{"compound": "tetragonal NiAl4", "space_group": "I4/mmm", "system": "neutral Ni-on-Al antisite (NiAl) (13-fold site), 45-atom simulation cell, Al-rich chemical potentials", "method": "DFT-PBEsol", "remark": "doubtful", "formation energy E_f [eV]": 0.9}
{"compound": "orthorhombic Fe3B4(010) surface", "space_group": "Immm", "system": "thickness t = 7.4 Å", "method": "DFT-PBEsol", "surface energy [J/m²]": 3.0}
{"compound": "monoclinic HfTaSe2Te2", "space_group": "P2/m", "method": "HSE06+D3(BJ)", "mean density of states in a window of roughly ±0.2 eV centred on E_F [states/eV per atom]": 0.358}
{"compound": "monoclinic TaNbMoP3(010) surface", "space_group": "Cm", "system": "thickness t = 6.5 Å", "method": "HSE03+SOC", "computed energy gap [eV]": 0.0}
{"compound": "orthorhombic CaAu2Al", "space_group": "Pnma", "method": "PET-OMat-S (machine-learned potential)", "formation enthalpy [eV/atom]": -0.7}
{"compound": "hexagonal Pt2Te(10-10) surface", "space_group": "P63/mmc", "system": "thickness t = 13.5 Å", "method": "DFT-HSE06", "remark": "doubtful: it includes the strain energy of another functional's geometry", "surface energy [J/m²]": 1.4}
{"compound": "tetragonal V6Hg2N", "space_group": "P4/mmm", "method": "SG4", "mean density of states in a window of roughly ±0.4 eV centred on E_F [states/eV per atom]": 0.998}
{"compound": "triclinic Co4Sb4TeS3", "space_group": "P1", "method": "DFT-HSE06", "remark": "doubtful", "computed energy gap [eV]": 0.4}
{"compound": "trigonal Sc6RuP2", "space_group": "P31m", "system": "Ti substituting for Sc (TiSc) (11-fold site), substitution level 1/18", "method": "DFT-PBEsol", "mean density of states in a window of roughly ±0.4 eV centred on E_F [states/eV per atom]": 0.980}
{"compound": "tetragonal Ba2Ag3GaAl4", "space_group": "P-4m2", "method": "DFT-r2SCAN", "formation enthalpy [eV/atom]": -0.3}
{"compound": "triclinic Mg2CuAs2O8", "space_group": "P-1", "system": "neutral interstitial F (F_i), 26-atom supercell", "method": "DFT-HSE06", "remark": "doubtful", "computed widest band gap in the vicinity of the Fermi level [eV]": 2.350}
{"compound": "rhombohedral Sc3C2", "space_group": "R-3c", "method": "r2SCAN+SOC", "mean density of states in a window of roughly ±0.4 eV centred on E_F [states/eV per atom]": 0.630}
{"compound": "orthorhombic magnesium silicon nitride", "system": "Re substituting for Mg (ReMg), doped with 25% rhenium", "method": "r2SCAN+D3(BJ)-ATM", "remark": "doubtful: differences from other cells or methods may come from unequal k-meshes, smearings or other settings", "highest spin magnetic moment among all atomic sites [μ_B]": 0.451}
{"compound": "rhombohedral BiSbSeTe2", "space_group": "R-3m", "system": "atomically thin sheet, 1 monolayer", "method": "r2SCAN+D4", "electron effective mass [m0]": 0.11}
{"compound": "tetragonal Mn4Fe3CoAl4", "space_group": "I4mm", "method": "DFT-PBEsol", "mass per unit volume [g/cm³]": 6.742, "mean nearest-neighbour distance [Å]": 2.393, "cell length a [Å]": 3.944, "lattice constant c [Å]": 17.55, "mean bond length at the Fe site for 8-fold coordination [Å]": 2.432, "mean bond length at the Co site for 8-fold coordination [Å]": 2.424}
{"compound": "InGa2P3", "space_group": "P-4m2", "system": "neutral In vacancy, 24-atom cell", "method": "DFT-HSE06", "remark": "doubtful: the moment doesn't fit the electron count, so bands are partly filled on this k-mesh", "computed widest band gap in the vicinity of the Fermi level [eV]": 1.080, "computed energy separation between the highest filled and lowest empty states [eV]": 0.000, "net μ_spin per cell [μ_B]": 0.750, "highest spin magnetic moment among all atomic sites [μ_B]": 0.085}
{"compound": "Cs2PbCl6", "space_group": "P-3m1", "system": "(10-10) surface, 6.3 Å film", "method": "N12", "E_vac − E_CBM [eV]": 4.5}
{"compound": "monoclinic Sc5ZrP6(010) surface", "space_group": "C2/m", "system": "thickness t = 16.7 Å", "method": "vdW-DF-cx", "E_vac − E_F [eV]": 3.7}
{"compound": "Ga2Al4N3P3", "space_group": "P3m1", "system": "Sn substituting for Ga (4-fold site), 1 in 8", "method": "DFT-r2SCAN", "remark": "doubtful", "energy of substitution [eV]": 2.1}
{"compound": "tetragonal Mg5PdCu4", "space_group": "P4/mmm", "method": "PET-OMat-S (machine-learned potential)", "bulk modulus B_0 [GPa]": 71}
{"compound": "Ba5S4Te", "space_group": "Immm", "method": "B1WC", "computed energy gap [eV]": 2.6}
{"compound": "tetragonal Zn5SSe2Te2", "space_group": "I-4m2", "system": "Al substituting for Zn (AlZn) (next to 4 Te), substitution level 1/15", "method": "DFT-PBEsol", "energy of substitution [eV]": 1.3}
{"compound": "ScCoGe", "system": "slab model of the (10-10) surface, film thickness ~11 Å, plane indexed on the ordered lattice, Y replacing the outermost Sc atoms", "method": "DFT-PBEsol", "mean nearest-neighbour distance [Å]": 2.514, "height difference Δz between the highest and lowest atoms [Å]": 10.29, "substituent–host nearest-neighbor distance in the film [Å]": 2.740}
{"compound": "monoclinic Sc4Rh8Zn2InGe", "space_group": "C2/m", "method": "DFT-r2SCAN", "mean atomic volume [Å³ per atom]": 15}